Simulation summary

Compound; Space group; Functional; Result
Mn₃Se₂S₂; P-1, triclinic; DFT (r2SCAN); "bulk over shear modulus 1.92; longitudinal sound speed 4.26 km/s; transverse sound speed 2.36 km/s; mean sound speed 2.63 km/s; Debye temperature 290 K; minimum lattice thermal conductivity 0.69 W/(m K)"
Pd₆Pt₂Al; C2/m, monoclinic; DFT (r2SCAN); energy of formation -0.29 eV per atom